Simulation summary

Ti3V (space group Cmcm, No. 63) by r2SCAN meta-GGA -> formation energy per atom -0.01 eV atom⁻¹
Sc2Ni3 (space group Cmce) by r2SCAN meta-GGA -> formation energy per atom -0.43 eV atom⁻¹
La2Te (space group I4/mmm) by r²SCAN+rVV10 -> formation energy per atom -1.24 eV atom⁻¹
Fe4GeRh (space group P4/mmm, No. 123) by r2SCAN meta-GGA -> formation energy per atom -0.06 eV atom⁻¹
Rb2Te5 (space group C2/m, No. 12) by HSEsol -> formation energy per atom -0.59 eV atom⁻¹
MAX-phase CGaTi2 by r2SCAN meta-GGA -> formation energy per atom -0.85 eV atom⁻¹
Ba3O9Sc4 (space group R-3m, No. 166) by r²SCAN0 -> formation energy per atom -3.58 eV atom⁻¹
Ga3PdSr2 (space group P-6m2, No. 187) by r2SCAN meta-GGA -> formation energy per atom -0.63 eV atom⁻¹
AlCNSi (space group Pca21, No. 29) by HSE06 hybrid DFT -> formation energy per atom -0.84 eV atom⁻¹
HfNb2P (space group I-4) by r2SCAN meta-GGA -> formation energy per atom -0.76 eV atom⁻¹
AuPd5 (space group Cmmm, No. 65) by r²SCAN+rVV10 -> formation energy per atom -0.03 eV atom⁻¹
lutetium oxyselenide (space group P-3m1, No. 164) by r2SCAN meta-GGA -> formation energy per atom -3.35 eV atom⁻¹
InRh3Zr3 (space group Cmcm, No. 63) by r2SCAN meta-GGA -> formation energy per atom -0.72 eV atom⁻¹
Be5Se2Te3 (space group C2, No. 5) by r²SCAN+rVV10 -> formation energy per atom -0.63 eV atom⁻¹
SbSc5Se4 (space group Immm, No. 71) by DFT (PBEsol) -> formation energy per atom -1.53 eV atom⁻¹
In6O12Te (space group R-3, No. 148) by r²SCAN+rVV10 -> formation energy per atom -1.79 eV atom⁻¹
epsilon1-Cu3Ge (space group Pmmn) by r2SCAN meta-GGA -> formation energy per atom 0.01 eV atom⁻¹
thulium sesquitelluride (space group Fddd, No. 70) by r²SCAN+rVV10 -> formation energy per atom -1.64 eV atom⁻¹
Hg2MgSSe2 (space group Cmc21, No. 36) by r²SCAN+rVV10 -> formation energy per atom -0.65 eV atom⁻¹
cubic AuBiCa by DFT (PBEsol) -> formation energy per atom -0.74 eV atom⁻¹
ScNb3O9 (space group P21/m) by r2SCAN meta-GGA -> formation energy per atom -3.06 eV atom⁻¹
ScIr2B2 (space group Fddd) by r2SCAN meta-GGA -> formation energy per atom -0.72 eV atom⁻¹
thallium gallium ditelluride (space group I4/mcm, No. 140) by r²SCAN+rVV10 -> formation energy per atom -0.44 eV atom⁻¹
GaSc2Si (space group P21/m, No. 11) by r2SCAN meta-GGA -> formation energy per atom -0.79 eV atom⁻¹